formula, symmetry, theory, remark, phonon-limited electron mean free path at 300 K [nm], intrinsic (phonon-limited) resistivity ρ at 300 K [uOhm cm]
Co3Ni, No. 194, "phonons alone in PBEsol, with the spins held in order, at 300 K", -, 65.2, 2.22
GdTl3, No. 221, "phonons alone in PBEsol, with the spins held in order, at 300 K", -, 7.8, 19.18
Fe2Si, P-3m1, "phonons alone in PBEsol, with the spins held in order, at 300 K", -, 8.3, 25.22
Al3Fe3Mn2, No. 71, "phonons alone in PBEsol, with the spins held in order, at 300 K", relaxed again to a c axis 9% shorter than its try's, 8.1, 27.24
Fe4GaAl3, Pmmm, "phonons alone in PBEsol, with the spins held in order, at 300 K", -, 4.78, 45.38
Fe4Ni5, I4/mmm, "phonons alone in PBEsol, with the spins held in order, at 300 K", -, 56.4, 2.67